TaWO5 [C2/c, #15] by r²SCAN+U -> ΔE_f -2.63 eV atom⁻¹
YWN2 [P-1, #2] by r²SCAN -> ΔE_f -1.07 eV atom⁻¹
Ca2AlO3Br [P4/nmm, #129] by r²SCAN -> ΔE_f -3.09 eV atom⁻¹
Y3BiO7 [Cmcm, #63] by r²SCAN -> ΔE_f -2.99 eV atom⁻¹
K5(CN2)3 [Im-3m, #229] by r²SCAN -> ΔE_f -0.47 eV atom⁻¹
In3AlN4 [Cm] by r²SCANh -> ΔE_f -0.42 eV atom⁻¹
NbNi4 [I4/m] by r²SCAN -> ΔE_f -0.17 eV atom⁻¹
Nb4H3Se2S6 [P63/mmc] by r²SCAN+rVV10 -> ΔE_f -1.02 eV atom⁻¹